Within RPBE, Ni substituting for W at the (211) twin boundary in C11b WSi2 (one solute atom per 0.85 nm²) (remark: not checked against measurements) is found to have a minimum segregation energy over all sites, relative to a substitutional site in bulk WSi2 (negative if bound) of -0.74 eV.